DFT results

With ωB97M-V//ωB97X-D3(BJ), we obtain for the reactant complex of the gas-phase protolysis Nb((CH3)3CN)(N(CH3)2)3 + HCOOH → Nb((CH3)3CN)(N(CH3)2)2(HCOO) + HN(CH3)2 (singlet) (remark: not checked against measurements) an enthalpy at 298 K relative to the separated reactants of -46.2 kJ/mol.
With B2GP-PLYP-D3(BJ)//ωB97X-D3(BJ), we obtain for the gas-phase dissociative electron attachment e⁻ + MoCl(OMe) → Mo(OMe)⁻ + Cl (remark: not checked against measurements) a thermochemical threshold energy at 0 K of 3.75 eV.
Calculations on the gas-phase reaction [BMe2(NMe2)]2 → 2 BMe2(NMe2) with r2SCAN-D4//PBE0-D3(BJ) (remark: not checked against measurements) yield a dissociation enthalpy at 298 K of 36.4 kJ/mol.
With DFT (r2SCAN), we obtain for a Ga atom (bonded to 4 O; 3.42 Å from the defect) at an O vacancy (charge 0; the missing O was bonded to 2 Ga and 1 Zn; nearest metals Ga at 1.3 Å, Ga at 1.7 Å, Zn at 2.3 Å, Ga at 3.1 Å and Zn at 3.1 Å) in amorphous oxide with a metal composition of In:Ga:Zn = 1:3:6 (remark: such values missed their lab check; a learned potential made the glass) a quadrupole coupling C_Q of ⁷¹Ga of -11.7 MHz and a field-gradient asymmetry η of 0.86.
Calculations on the gas-phase dissociative electron attachment e⁻ + CoCp(CO)(N2) → CoCp(N2)⁻ + CO with ωB97M-V//ωB97X-D3(BJ) (remark: not checked against measurements; the double hybrid and the other functionals disagree; a ground state's spin is unsure; spin-contaminated) yield a thermochemical threshold energy at 0 K of 0.57 eV.
With transition-state theory with Eckart tunneling on CCSD(T)//ωB97X-D3(BJ), we obtain for the gas-phase silylation reaction TiI₄ + SiH₂Cl₂ → Ti(SiHCl₂)I₃ + HI (remark: not checked against measurements; its basis overbinds saddles with such heavy atoms, so the barrier is probably too low) a log10 of the rate constant in cm³ molecule⁻¹ s⁻¹ (100 °C, high-pressure limit) of -41.6, a log10 of the rate constant in cm³ molecule⁻¹ s⁻¹ (200 °C, high-pressure limit) of -35.7, a log10 of the rate constant in cm³ molecule⁻¹ s⁻¹ (300 °C, high-pressure limit) of -31.8 and a log10 of the rate constant in cm³ molecule⁻¹ s⁻¹ (400 °C, high-pressure limit) of -29.1.
Calculations on the reaction CH3* → CH3(g) (desorption of a radical) at a surface N adatom on otherwise H-covered InN(0001)-2×2 with N adatoms (a neighbouring In bears H, 1.30 nm² cell) with RPBE//r2SCAN+rVV10 (remark: not checked against measurements) yield a desorption energy of 3.41 eV.
With r2SCAN+rVV10, we obtain for w-GaN:(Be,O) with Be substituting 4.17% of cations and O substituting 4.17% of anions (stress-free, one quasi-random Ga46Be2N46O2 cell, lowest unconstrained path found for polarization reversal in 48 formula units) a volume per cation site (at the transition state) of 22.86 Å³, a c/a ratio (at the transition state) of 1.646 and a calculated band gap (at the transition state) of 2.16 eV.
With r2SCAN on r2SCAN+rVV10 geometries, we obtain for intact adsorbed TiBr4 on bare Cu(111) (coverage 1.14 per nm²) a work function with the adsorbate of 4.77 eV.
With DFT (r2SCAN), we obtain for a Ga atom (neighbours O at 1.82, 1.83, 1.88 and 1.92 Å; nearest metal Ga at 3.08 Å; 2.44 Å from the defect) at interstitial H (charge 0; as H on metal; nearest metals In at 2.3 Å, Ga at 2.3 Å, In at 2.4 Å, Ga at 2.4 Å and Ga at 2.9 Å) in amorphous oxide with a metal composition of In:Ga:Zn = 2:2:1 (remark: a learned potential made the glass; this method's Ga and In couplings were 30 to 70% too small in two measured radicals; the isotropic part lacks core polarization; this form is never the stable one in HSE06) an isotropic ⁶⁹Ga hyperfine coupling of -45.2 MHz, a principal ⁶⁹Ga hyperfine value (smallest in size) of -44.2 MHz, a principal ⁶⁹Ga hyperfine value (middle in size) of -45.5 MHz and a principal ⁶⁹Ga hyperfine value (largest in size) of -46.0 MHz.
Calculations on an antipolar Pbca Hf₀.₅Zr₀.₅O₂ (010) slab in vacuum (8 cation layers) (indexed on a 10.0 × 5.2 × 5.1 Å cell, Hf and Zr in alternate planes, bare) with one-shot HSE06 on r2SCAN+rVV10 orbitals and geometries (remark: not checked against measurements; the k-mesh can miss a band edge) yield an electron affinity (from the bulk band edge, face with the higher vacuum level) of 4.20 eV and an electron affinity (from the bulk band edge, face with the lower vacuum level) of 3.23 eV.
With r2SCAN ΔSCF on r2SCAN+rVV10 geometries, we obtain for a Cl atom (in ClSi; bonded to Si) of reacted SiH3Cl (split into ClSi (on Ir) and 3 × H (on Ir)) on bare Ir(111) surface (coverage 0.98 per nm²) (remark: its lab check passed, but had no case like this; other products may be lower) a core-level Cl 2p3/2 binding energy (from the Fermi level, calibrated to one measured line) of 199.60 eV.
Calculations on a sulfur atom occupying an oxygen lattice site in InGaZnO₄ (P2/m) (with its cations ordered, on the O site with 2 Ga + 2 Zn neighbours at a mean 2.03 Å, net spin 0 μB at charge +2 and 1 μB at charge +1, in a metastable form at charge +2) with DD-r2SCAN (remark: one charge is never the lowest (negative U); a lower electronic state was found; one vibration describes it poorly; from an extrapolated curve; such values missed their lab check) yield a Huang Rhys factor (charge +1, from the geometry of charge +2) of 150.
Calculations on a carbon interstitial in RuSi (Pm-3m) with RPBE (remark: not checked against measurements) yield a formation energy relative to that of C's most stable site (extreme Ru-rich limit, where a native defect costs no energy) of 0.64 eV, a formation energy relative to that of C's most stable site (extreme Si-rich limit, where a native defect costs no energy) of 0.81 eV and a formation energy relative to that of C's most stable site (chemical potentials midway between their two extremes) of 0.19 eV.
With DFT (r2SCAN), we obtain for an O vacancy with added 2 F near the interface of amorphous Al2O3 on amorphous InGaZnO4 (0.6 Å into the amorphous Al2O3 from interface 1) (remark: one site in one model; a lower structure may be missing; includes a wider rearrangement of the stack; not checked against measurements) a binding energy (positive if bound) relative to 2 separate atoms of interstitial F 4.2 Å into the amorphous Al2O3 (Fermi level at the VBM of amorphous InGaZnO4) of 1.07 eV, a binding energy (positive if bound) relative to 2 separate atoms of interstitial F 4.2 Å into the amorphous Al2O3 (Fermi level at mid-gap of amorphous InGaZnO4) of 1.07 eV and a binding energy (positive if bound) relative to 2 separate atoms of interstitial F 4.2 Å into the amorphous Al2O3 (Fermi level at the CBM of amorphous InGaZnO4) of 1.07 eV.
With RPBE, we obtain for diffusion of the Mo vacancy along the coincidence interface of tetragonal MoSi2(110) with N-terminated wurtzite AlN(000-1) (matched at 4:9 surface cells, rotated by 0.1°, AlN strained by -2.8% and -3.1%) (remark: the same calculation in r2SCAN missed its lab check; an idealized interface) a migration barrier (along [-111]) of 2.66 eV, a migration barrier (in the plane, perpendicular to [-111]) of 2.66 eV, a migration barrier in the easiest direction minus the bulk's of -2.67 eV and a migration barrier in the easiest direction minus the bulk's, plus the segregation energy of -4.98 eV.
With B3LYP-D4/C-PCM, we obtain for the intermediate minimum along the reaction coordinate for Mo–O scission by NH₃ in the water-solvated MoO₃ model cluster MoO₂(OH)-OMoO₂OH (3 further explicit waters, etchant at 1 mol/L, a path on which the metal first binds the new group; at this point: with the bond whole and a new group other than water on the metal) a Mo-O distance (bond to the leaving group) of 1.927 Å, a Mo-N distance (new bond) of 2.256 Å and an angle between the new bond and the bond to the leaving group of 78 degrees.
Calculations on interstitial H in amorphous In-Ga-Zn oxide (In:Ga:Zn = 1:3:2) (charge +1, as a hydroxyl whose O is bonded to Zn at 2.02 Å, Ga at 2.14 Å, In at 2.28 Å, with the next O 2.07 Å from H) with DFT (r2SCAN) (remark: a learned potential made the glass; this method's wavenumbers just missed their lab check) yield a harmonic O-H stretch wavenumber of 3594 cm-1, a O-H bond length of 0.972 Å and a Bader charge of H of 0.56 e.
Calculations on w-AlN:In with In at 16.7% of cation sites (stress-free, one quasi-random Al40In8N48 cell, uniform polarization reversal through the layered hexagonal structure) with DFT (r2SCAN) (remark: not checked against measurements) yield a switching barrier of 321.8 meV per formula unit, an energy of the reversed state relative to the start, with the dopants left in place of 0.3 meV per formula unit and a spontaneous polarization (half the charge switched along c) of 130.1 μC/cm².
Calculations on one H2O molecule in porous OSG (SiCOH) with CH3/Si = 2/3 (Si₂₇C₁₈O₄₅H₅₄ cell) (at one cell's lowest site, centred 2.43 Å from the nearest atom of the undisturbed glass, closest contact H to O 1.93 Å, at rest) with r2SCAN+rVV10 (remark: the glass is a bond-switching model) yield a Bader charge of the molecule of -0.03 e, a longest bond length in the molecule of 0.972 Å, a largest displacement of an atom of the glass of 0.15 Å and a strain energy of the glass of 0.03 eV.
Calculations on Al₀.₇₅Sc₀.₂₅N:Be (rock salt, 18.8 cation% Be, 6.25% of N sites vacant for charge compensation) (stress-free, one quasi-random Al27Sc12Be9N45 cell) with r2SCAN+rVV10 yield an effective coordination number of Al of 5.6, a mean bond length of Al of 2.032 Å, an effective coordination number of Sc of 5.3, a mean bond length of Sc of 2.142 Å, an effective coordination number of Be of 3.1 and a mean bond length of Be of 1.740 Å.
With LAK, we obtain for YGaI (P-3m1) (r2SCAN structure) (remark: without dispersion, so weakly bound layers or chains may lie too far apart) a product ρλ of resistivity and mean free path (constant mean free path, along a) of 82.3 ×10⁻¹⁶ Ω m², a product ρλ of resistivity and mean free path (constant mean free path, along c) of 266 ×10⁻¹⁶ Ω m² and a product ρλ of resistivity and mean free path (constant mean free path, from the conductivity's mean over directions) of 107 ×10⁻¹⁶ Ω m².
Calculations on the reaction [C2H3O2]* + Ru(tmm)(CO)3 → [C2H3O2]Ru(tmm)(CO)2* + CO (Ru(tmm)(CO)3 = tricarbonyl(trimethylenemethane)ruthenium) at a full inhibitor layer of acetic acid (bound by AcOH + OH* → C2H3O2* + H2O; 6.7 per nm²) on a-HfO₂ slab with 6.7 surface OH per nm² (1.19 nm² cell, gas at 10 Pa) with transition-state theory on HSE06-D3(BJ)//r2SCAN+rVV10 (remark: not checked against measurements; an unconfirmed saddle; one patch of a glass that a learned potential made; with estimated vibrations) yield a log10 of the net rate per site in s⁻¹, ignoring competing reactions (150 °C) of -17.0, a log10 of the net rate per site in s⁻¹, ignoring competing reactions (250 °C) of -13.8 and a log10 of the net rate per site in s⁻¹, ignoring competing reactions (350 °C) of -11.6.
With harmonic transition-state theory on RPBE//rev-vdW-DF2, we obtain for Al(CH₃)₂ClF* → Al(CH₃)₂F* + Cl* on Al/Rh-terminated RhAl(110) a log10 of the forward rate constant in s⁻¹ (200 °C) of 8.3, a log10 of the forward rate constant in s⁻¹ (300 °C) of 9.1, a log10 of the forward rate constant in s⁻¹ (400 °C) of 9.7 and a log10 of the backward rate constant in s⁻¹ (300 °C, per site at unit coverages) of 8.7.